First-principles data

With GGA-PBEsol, we obtain for AuGaSe2 [C2] a volume of 23.1 Å3/atom.
With HSE03+SOC, we obtain for CoNiSn2 [P-3m1] a volume of 16.7 Å3/atom.
With GGA-PBEsol, we obtain for TaNbSiGe [Pmm2] a volume of 16.1 Å3/atom.
Calculations on cubic HfZr3C [#221] with r2SCAN meta-GGA yield a volume of 19.6 Å3/atom.